First-principles data

When the (100) surface of Fe2Ge3O8 (C2/m) is calculated with r2SCAN+U, the ΔE_ads(H₂O) at a metal/metalloid cation site is -0.86 eV, the ΔE_ads(CO) at a metal/metalloid cation site is -0.73 eV and the E_ads(CO) − E_ads(H₂O) on a metal or metalloid ion is 0.13 eV.
We ran r2SCAN+U with 3 eV on V on Al₂O₅V(011) surface (Cmcm, No. 63) (on: cation, u: V 3) and found that its ΔE_ads(H₂O) at a metal/metalloid cation site is -1.28 eV, its ΔE_ads(NH₃) at a metal/metalloid cation site is -1.41 eV and its E_ads(H₂O) − E_ads(NH₃) on a metal or metalloid ion is 0.12 eV.
We ran r2SCAN+U on Mn₅O₈(311̄) surface (C2/m, No. 12) (on: cation) and found that its ΔE_ads(H₂O) at a metal/metalloid cation site is -1.08 eV, its ΔE_ads(NH₃) at a metal/metalloid cation site is -1.38 eV and its E_ads(H₂O) − E_ads(NH₃) on a metal or metalloid ion is 0.30 eV.
When BiGdO₈V₂(100) surface (I4̄m2, No. 119) is calculated with r2SCAN+U, the ΔE_ads(H₂O) at a metal/metalloid cation site is -0.86 eV, the ΔE_ads(NH₃) at a metal/metalloid cation site is -1.00 eV and the E_ads(H₂O) − E_ads(NH₃) on a metal or metalloid ion is 0.13 eV.
We ran r2SCAN+U on perovskite lanthanum titanium trioxide(001) surface (Pnma, No. 62) (remark: with the H2O split) and found that its ΔE_ads(H₂O) at a metal/metalloid cation site is -1.95 eV and its E_ads(CO) − E_ads(H₂O) on a metal or metalloid ion is 0.69 eV.
We ran DFT (r2SCAN) on the (100) surface of FeTa2O6 (P42/mnm) and found that its ΔE_ads(H₂O) at a metal/metalloid cation site is -1.31 eV, its ΔE_ads(NH₃) at a metal/metalloid cation site is -1.51 eV and its E_ads(H₂O) − E_ads(NH₃) on a metal or metalloid ion is 0.20 eV.
When CaHgO₂(011̄2) surface (R3̄m, No. 166) is calculated with DFT (r2SCAN), the ΔE_ads(H₂O) at a metal/metalloid cation site is -0.72 eV, the ΔE_ads(NH₃) at a metal/metalloid cation site is -0.59 eV and the E_ads(H₂O) − E_ads(NH₃) on a metal or metalloid ion is -0.13 eV.
We ran r2SCAN+U on BaO₁₆V₈(011) surface (P1̄, No. 2) (remark: with the H2O split) and found that its ΔE_ads(H₂O) at a metal/metalloid cation site is -1.07 eV and its E_ads(CO) − E_ads(H₂O) on a metal or metalloid ion is 0.55 eV.
When LuO₃V perovskite(121) surface is calculated with r2SCAN+U (remark: with the H2O split), the ΔE_ads(H₂O) at a metal/metalloid cation site is -1.57 eV and the E_ads(CO) − E_ads(H₂O) on a metal or metalloid ion is 0.70 eV.
When the (100) surface of murdochite-type Ni6MnO8 (Fm-3m) (on: cation, u: Mn 4) is calculated with r2SCAN+U with 4 eV on Mn (remark: with the H2O split), the ΔE_ads(H₂O) at a metal/metalloid cation site is -0.76 eV and the E_ads(H₂O) − E_ads(NH₃) on a metal or metalloid ion is 0.20 eV.
When the (01-12) surface of delafossite CuRhO2 (R-3m) is calculated with DFT (r2SCAN), the ΔE_ads(H₂O) at a metal/metalloid cation site is -1.09 eV, the ΔE_ads(NH₃) at a metal/metalloid cation site is -1.54 eV and the E_ads(H₂O) − E_ads(NH₃) on a metal or metalloid ion is 0.45 eV.
When As₂CoO₆Ti(010) surface (C2/c, No. 15) is calculated with r2SCAN+U, the ΔE_ads(H₂O) at a metal/metalloid cation site is -0.84 eV and the ΔE_ads(CO) at a metal/metalloid cation site is -0.38 eV.